{"compound": "thermal ALD of rhodium films on Rh(111) from RhF6, with CH3OH as the second reactant", "system": "doses: 10 Pa for 2 s then 100 Pa for 10 s, with 5 s purges", "method": "a mean-field microkinetic model on optB88-vdW//rev-vdW-DF2 (worse than guessing on published processes)", "remark": "this model missed its lab check; saturation is unsure, as dense layers rebuild the surface; no growth of Rh; that may be false, as this functional puts deposition too far uphill; the outcome rests on a by-product's vapour pressure, which is very unsure; a gap in growth may be false, as a full layer can jam in the model", "net Rh growth per cycle (200 °C) [atoms/nm²]": 0.00}